{"compound": "cubic InCuMgLa", "space_group": "F-43m, #216", "method": "r2SCAN meta-GGA", "unscreened plasma frequency [eV]": 4.76, "rms electron group velocity at EF [×10⁵ m/s]": 7.12, "figure of merit ρ0λ [×10⁻¹⁶ Ω m²]": 15.6}
{"compound": "tetragonal Pt5YSi", "space_group": "P4/mmm, #123", "method": "r2SCAN meta-GGA", "unscreened plasma frequency [eV]": 4.41, "rms electron group velocity at EF [×10⁵ m/s]": 7.63, "figure of merit ρ0λ [×10⁻¹⁶ Ω m²]": 20.3, "ħω_p,min [eV]": 3.43, "maximum plasma frequency [eV]": 4.82, "ρλ along the most favorable axis [×10⁻¹⁶ Ω m²]": 16.7}
{"compound": "orthorhombic Ta2YN4", "space_group": "Cmcm, #63", "method": "r2SCAN meta-GGA", "unscreened plasma frequency [eV]": 2.83, "rms electron group velocity at EF [×10⁵ m/s]": 4.59, "figure of merit ρ0λ [×10⁻¹⁶ Ω m²]": 34.2, "ħω_p,min [eV]": 1.40, "maximum plasma frequency [eV]": 4.41, "ρλ along the most favorable axis [×10⁻¹⁶ Ω m²]": 16.4}
{"compound": "Y2Ag2Ge3", "space_group": "Cmcm", "method": "r2SCAN meta-GGA", "unscreened plasma frequency [eV]": 2.86, "rms electron group velocity at EF [×10⁵ m/s]": 5.08, "figure of merit ρ0λ [×10⁻¹⁶ Ω m²]": 33.7, "ħω_p,min [eV]": 1.79, "maximum plasma frequency [eV]": 3.35, "ρλ along the most favorable axis [×10⁻¹⁶ Ω m²]": 25.6}
{"compound": "Hf2Rh3", "space_group": "C2/m", "method": "r2SCAN meta-GGA", "unscreened plasma frequency [eV]": 3.13, "rms electron group velocity at EF [×10⁵ m/s]": 4.11, "figure of merit ρ0λ [×10⁻¹⁶ Ω m²]": 22.5, "ħω_p,min [eV]": 2.76, "maximum plasma frequency [eV]": 3.54, "ρλ along the most favorable axis [×10⁻¹⁶ Ω m²]": 18.7}
{"compound": "tetragonal AuNi2Sc3", "space_group": "P4/mmm, #123", "method": "r2SCAN meta-GGA", "unscreened plasma frequency [eV]": 5.97, "rms electron group velocity at EF [×10⁵ m/s]": 5.82, "figure of merit ρ0λ [×10⁻¹⁶ Ω m²]": 8.37, "ħω_p,min [eV]": 5.46, "maximum plasma frequency [eV]": 6.21, "ρλ along the most favorable axis [×10⁻¹⁶ Ω m²]": 7.95}
{"compound": "cubic SnAgAu2", "space_group": "Fm-3m, #225", "method": "r2SCAN meta-GGA", "unscreened plasma frequency [eV]": 5.98, "rms electron group velocity at EF [×10⁵ m/s]": 10.9, "figure of merit ρ0λ [×10⁻¹⁶ Ω m²]": 16.7}
{"compound": "rhombohedral AgPdNi2Sc4", "space_group": "R-3m, #166", "method": "r2SCAN meta-GGA", "unscreened plasma frequency [eV]": 5.09, "rms electron group velocity at EF [×10⁵ m/s]": 5.23, "figure of merit ρ0λ [×10⁻¹⁶ Ω m²]": 10.4, "ħω_p,min [eV]": 4.97, "maximum plasma frequency [eV]": 5.15, "ρλ along the most favorable axis [×10⁻¹⁶ Ω m²]": 10.1}
{"compound": "MgRhGa", "space_group": "P-6m2", "method": "r2SCAN meta-GGA", "unscreened plasma frequency [eV]": 6.36, "rms electron group velocity at EF [×10⁵ m/s]": 8.81, "figure of merit ρ0λ [×10⁻¹⁶ Ω m²]": 11.1, "ħω_p,min [eV]": 3.79, "maximum plasma frequency [eV]": 7.31, "ρλ along the most favorable axis [×10⁻¹⁶ Ω m²]": 8.61}
{"compound": "monoclinic Al3ZnZr3", "space_group": "C2/m, #12", "method": "r2SCAN meta-GGA", "unscreened plasma frequency [eV]": 4.17, "rms electron group velocity at EF [×10⁵ m/s]": 4.86, "figure of merit ρ0λ [×10⁻¹⁶ Ω m²]": 14.1, "ħω_p,min [eV]": 2.43, "maximum plasma frequency [eV]": 5.92, "ρλ along the most favorable axis [×10⁻¹⁶ Ω m²]": 7.19}
{"compound": "monoclinic SnGa3Rh2Ca2", "space_group": "Cm, #8", "method": "r2SCAN meta-GGA", "unscreened plasma frequency [eV]": 4.66, "rms electron group velocity at EF [×10⁵ m/s]": 5.94, "figure of merit ρ0λ [×10⁻¹⁶ Ω m²]": 14.0, "ħω_p,min [eV]": 3.40, "maximum plasma frequency [eV]": 5.35, "ρλ along the most favorable axis [×10⁻¹⁶ Ω m²]": 10.5}
{"compound": "monoclinic Sn3In3Au4", "space_group": "Cm, #8", "method": "r2SCAN meta-GGA", "unscreened plasma frequency [eV]": 5.49, "rms electron group velocity at EF [×10⁵ m/s]": 9.06, "figure of merit ρ0λ [×10⁻¹⁶ Ω m²]": 15.7, "ħω_p,min [eV]": 4.28, "maximum plasma frequency [eV]": 6.04, "ρλ along the most favorable axis [×10⁻¹⁶ Ω m²]": 12.9}